Computed values

* Pd3Fe (space group I4/mmm), neutral vacant Fe site, Fe-rich limit, 32-atom supercell: GGA-PBEsol formation energy 1.9 eV
* ordered Ga0.2Al0.8P0.8As0.2 (space group Cm), neutral vacant P site (site 1 of 4), 30-atom supercell, referenced to the pure elements: LDA (remark: doubtful) formation energy 4.3 eV
* Sn4AgPt2 (space group R-3m), neutral interstitial O, 28-atom supercell, referenced to the pure elements: SevenNet-0 (machine-learned potential) (remark: doubtful) formation energy -0.9 eV
* CuAg2FrSe2 (space group C2/m), neutral vacant Fr site, 24-atom supercell, referenced to the pure elements: r²SCAN formation energy 3.6 eV
* Sn2Si5CGe6 (space group P1), neutral vacant Ge site (site 2 of 6), 28-atom supercell, referenced to the pure elements: LDA (remark: doubtful: it includes the strain energy of another functional's geometry) formation energy 1.6 eV
* TiMg2SiN4 (space group Pmn21), neutral interstitial He, 32-atom supercell, referenced to the pure elements: MACE-MPA-0 (machine-learned potential) formation energy 0.4 eV
* ordered Cd0.2Zn0.8S0.4Te0.6 (space group Cm), neutral vacant S site (next to 4 Zn), 30-atom supercell, referenced to the pure elements: PET-OMAD-S (machine-learned potential) formation energy 2.9 eV
* MoTa5N6 (space group P31m), neutral interstitial H, 36-atom supercell, referenced to the pure elements: GGA-PBEsol formation energy 0.9 eV